Computed values

Hf2V3P2 (hafnium vanadium phosphide) (C2/m)
functional: r2SCAN meta-GGA
remark: metallic, and in good metals electrons carry most of the heat
Pugh's ductility index (B/G): 1.65
longitudinal wave velocity: 5.98 km/s
S-wave velocity VS: 3.46 km/s
vm: 3.84 km/s
Debye temperature θD: 464 K
κ_min: 1.2 W m⁻¹ K⁻¹

Mn-Ni-Zn compound MnNi6Zn (P-6m2)
functional: r2SCAN meta-GGA
remark: metallic, and in good metals electrons carry most of the heat
Pugh's ductility index (B/G): 2.36
longitudinal wave velocity: 5.73 km/s
S-wave velocity VS: 2.98 km/s
vm: 3.34 km/s
Debye temperature θD: 445 K
κ_min: 1.3 W m⁻¹ K⁻¹

Fe-Zn compound Fe3Zn (Cmmm)
functional: r2SCAN meta-GGA
remark: metallic, and in good metals electrons carry most of the heat
Pugh's ductility index (B/G): 2.25
longitudinal wave velocity: 5.56 km/s
S-wave velocity VS: 2.94 km/s
vm: 3.28 km/s
Debye temperature θD: 425 K
κ_min: 1.2 W m⁻¹ K⁻¹

Ca4Ti3SnSi4O20 (P-1)
functional: r2SCAN meta-GGA
Pugh's ductility index (B/G): 1.90
longitudinal wave velocity: 7.71 km/s
S-wave velocity VS: 4.29 km/s
vm: 4.77 km/s
Debye temperature θD: 626 K
κ_min: 1.8 W m⁻¹ K⁻¹

NiAsO2 (R-3m)
functional: r²SCAN+U
remark: metallic, and in good metals electrons carry most of the heat
Pugh's ductility index (B/G): 2.17
longitudinal wave velocity: 6.29 km/s
S-wave velocity VS: 3.36 km/s
vm: 3.75 km/s
Debye temperature θD: 496 K
κ_min: 1.4 W m⁻¹ K⁻¹

Ca-Mg-Ga compound Ca3Mg2Ga4 (C2/m)
functional: r2SCAN meta-GGA
remark: metallic, and in good metals electrons carry most of the heat
Pugh's ductility index (B/G): 1.44
longitudinal wave velocity: 4.87 km/s
S-wave velocity VS: 2.92 km/s
vm: 3.24 km/s
Debye temperature θD: 334 K
κ_min: 0.72 W m⁻¹ K⁻¹

CaIr2GaP (calcium iridium gallium phosphide) (P4/nmm)
functional: r2SCAN meta-GGA
remark: metallic, and in good metals electrons carry most of the heat
Pugh's ductility index (B/G): 2.84
longitudinal wave velocity: 4.82 km/s
S-wave velocity VS: 2.36 km/s
vm: 2.65 km/s
Debye temperature θD: 308 K
κ_min: 0.81 W m⁻¹ K⁻¹

Mg-Ag-Zn compound MgAg5Zn (P4/mmm)
functional: r2SCAN meta-GGA
remark: metallic, and in good metals electrons carry most of the heat
Pugh's ductility index (B/G): 4.24
longitudinal wave velocity: 3.66 km/s
S-wave velocity VS: 1.55 km/s
vm: 1.75 km/s
Debye temperature θD: 199 K
κ_min: 0.55 W m⁻¹ K⁻¹

Cs2KMn(CN)6 (P21/c)
functional: r2SCAN meta-GGA
Pugh's ductility index (B/G): 3.05
longitudinal wave velocity: 3.08 km/s
S-wave velocity VS: 1.47 km/s
vm: 1.65 km/s
Debye temperature θD: 175 K
κ_min: 0.42 W m⁻¹ K⁻¹

Ba-Cu-Ga compound BaCu2Ga (P63/mmc)
functional: r2SCAN meta-GGA
remark: metallic, and in good metals electrons carry most of the heat
Pugh's ductility index (B/G): 2.55
longitudinal wave velocity: 3.71 km/s
S-wave velocity VS: 1.88 km/s
vm: 2.11 km/s
Debye temperature θD: 223 K
κ_min: 0.52 W m⁻¹ K⁻¹

SrLaPdPt (Amm2)
functional: r2SCAN meta-GGA
remark: metallic, and in good metals electrons carry most of the heat
Pugh's ductility index (B/G): 2.47
longitudinal wave velocity: 3.24 km/s
S-wave velocity VS: 1.66 km/s
vm: 1.86 km/s
Debye temperature θD: 187 K
κ_min: 0.42 W m⁻¹ K⁻¹

La2Au6Ge3 (lanthanum gold germanide) (P-62m)
functional: r2SCAN meta-GGA
remark: metallic, and in good metals electrons carry most of the heat
Pugh's ductility index (B/G): 5.83
longitudinal wave velocity: 3.13 km/s
S-wave velocity VS: 1.17 km/s
vm: 1.33 km/s
Debye temperature θD: 142 K
κ_min: 0.39 W m⁻¹ K⁻¹

BaLa(BO3)2 (R-3)
functional: r2SCAN meta-GGA
remark: metallic, and in good metals electrons carry most of the heat
Pugh's ductility index (B/G): 3.57
longitudinal wave velocity: 4.94 km/s
S-wave velocity VS: 2.23 km/s
vm: 2.52 km/s
Debye temperature θD: 300 K
κ_min: 0.84 W m⁻¹ K⁻¹

Ba2SrIn2As4 (C2/m)
functional: r²SCAN+rVV10
Pugh's ductility index (B/G): 1.83
longitudinal wave velocity: 3.63 km/s
S-wave velocity VS: 2.04 km/s
vm: 2.27 km/s
Debye temperature θD: 218 K
κ_min: 0.45 W m⁻¹ K⁻¹

Tb-Ag-Pb compound TbAgPb (P63mc)
functional: r2SCAN meta-GGA
remark: metallic, and in good metals electrons carry most of the heat
Pugh's ductility index (B/G): 1.85
longitudinal wave velocity: 3.41 km/s
S-wave velocity VS: 1.91 km/s
vm: 2.13 km/s
Debye temperature θD: 218 K
κ_min: 0.47 W m⁻¹ K⁻¹

MgNi3Si2 (magnesium nickel silicide) (P6/mmm)
functional: r2SCAN meta-GGA
remark: metallic, and in good metals electrons carry most of the heat
Pugh's ductility index (B/G): 1.93
longitudinal wave velocity: 6.96 km/s
S-wave velocity VS: 3.86 km/s
vm: 4.30 km/s
Debye temperature θD: 547 K
κ_min: 1.5 W m⁻¹ K⁻¹

Y2SbAs (P63/mmc)
functional: r²SCAN+rVV10
remark: metallic, and in good metals electrons carry most of the heat
Pugh's ductility index (B/G): 1.54
longitudinal wave velocity: 4.92 km/s
S-wave velocity VS: 2.90 km/s
vm: 3.21 km/s
Debye temperature θD: 318 K
κ_min: 0.66 W m⁻¹ K⁻¹

La6As2PS3 (C2/m)
functional: r²SCAN+rVV10
remark: metallic, and in good metals electrons carry most of the heat
Pugh's ductility index (B/G): 1.73
longitudinal wave velocity: 4.98 km/s
S-wave velocity VS: 2.84 km/s
vm: 3.16 km/s
Debye temperature θD: 313 K
κ_min: 0.66 W m⁻¹ K⁻¹

Cu(O2)(SeO3) (P212121)
functional: r2SCAN meta-GGA
Pugh's ductility index (B/G): 1.94
longitudinal wave velocity: 2.73 km/s
S-wave velocity VS: 1.51 km/s
vm: 1.68 km/s
Debye temperature θD: 205 K
κ_min: 0.54 W m⁻¹ K⁻¹

Y4C2SeS (P-6m2)
functional: r2SCAN meta-GGA
Pugh's ductility index (B/G): 1.43
longitudinal wave velocity: 6.34 km/s
S-wave velocity VS: 3.82 km/s
vm: 4.22 km/s
Debye temperature θD: 465 K
κ_min: 1.1 W m⁻¹ K⁻¹

Y-Ru-Ir-Ga compound Y2RuIr3Ga4 (P-4m2)
functional: r2SCAN meta-GGA
remark: metallic, and in good metals electrons carry most of the heat
Pugh's ductility index (B/G): 6.05
longitudinal wave velocity: 4.12 km/s
S-wave velocity VS: 1.52 km/s
vm: 1.72 km/s
Debye temperature θD: 196 K
κ_min: 0.58 W m⁻¹ K⁻¹

SrMn(PO4)2 (C2/m)
functional: r²SCAN+U
Pugh's ductility index (B/G): 1.44
longitudinal wave velocity: 6.51 km/s
S-wave velocity VS: 3.91 km/s
vm: 4.32 km/s
Debye temperature θD: 558 K
κ_min: 1.5 W m⁻¹ K⁻¹

YVSbO6 (Cc)
functional: r²SCAN+U
Pugh's ductility index (B/G): 2.16
longitudinal wave velocity: 6.94 km/s
S-wave velocity VS: 3.71 km/s
vm: 4.15 km/s
Debye temperature θD: 534 K
κ_min: 1.5 W m⁻¹ K⁻¹

Mg6HfO8 (Fm-3m)
functional: r2SCAN meta-GGA
Pugh's ductility index (B/G): 1.38
longitudinal wave velocity: 7.53 km/s
S-wave velocity VS: 4.57 km/s
vm: 5.05 km/s
Debye temperature θD: 687 K
κ_min: 1.9 W m⁻¹ K⁻¹